First-principles data

amorphous InGaZnO4 (cooled at 3 K/ps), O atom (neighbours In at 2.07 Å (which has 6 O), In at 2.10 Å (5 O), In at 2.18 Å (5 O)), defect-free, quenched sample 2, 1 eV broadening, energy scale calibrated to ZnO's measured peak
functional: r2SCAN with a full core hole
remark: such values missed their lab check; a learned potential made the glass
X-ray absorption onset E_onset at the O K edge (0.25 Mb criterion): 531.43 eV
centroid energy of the O K-edge absorption spectrum between 528 and 548 eV: 537.81 eV
O K-edge XANES peak energy (peak 1 of 2): 533.0 eV
E_peak (O K-edge XAS, 2nd of 2 peaks): 535.9 eV